Simulation summary

[r2SCAN+rVV10 on rescaled rev-vdW-DF2 geometries] Si-terminated PtSi(011) surface covered by a layer of F atoms, b shortest, c longest axis, F at 10.1 atoms/nm² (remark: the same calculation in rev-vdW-DF2 missed its lab check on pure metals; the layer reconstructs the surface, and other reconstructions may be lower; metastable, as a structure with a displaced host atom lies lower): average adsorption energy per F atom relative to HF(g) − ½ H2(g), negative if exothermic = -1.42 eV
[r2SCAN+rVV10 on rescaled rev-vdW-DF2 geometries] F-adlayer-covered stepped Mo(321), 10.8 at./nm² of F (remark: the same calculation in rev-vdW-DF2 missed its lab check on pure metals): average adsorption energy per F atom relative to HF(g) − ½ H2(g), negative if exothermic = -1.82 eV
[r2SCAN+rVV10 on rescaled rev-vdW-DF2 geometries] layer of atomic F on the Ru/Si-terminated CsCl-type RuSi(110) surface, 5.5 at./nm² of F (remark: the same calculation in rev-vdW-DF2 missed its lab check on pure metals; metastable, as a structure with another adatom moved lies lower): average adsorption energy per F atom relative to HF(g) − ½ H2(g), negative if exothermic = -0.85 eV
[r2SCAN+rVV10 on rescaled rev-vdW-DF2 geometries] atomic F adlayer on the Al/Ni-terminated NiAl(110) surface, 5.7 at./nm² of F (remark: the same calculation in rev-vdW-DF2 missed its lab check on pure metals): average adsorption energy per F atom relative to HF(g) − ½ H2(g), negative if exothermic = -1.16 eV
[r2SCAN+rVV10 on rescaled rev-vdW-DF2 geometries] layer of F atoms adsorbed on the Pd(111) surface, 5.0 at./nm² of F (remark: the same calculation in rev-vdW-DF2 missed its lab check on pure metals): average adsorption energy per F atom relative to HF(g) − ½ H2(g), negative if exothermic = 0.34 eV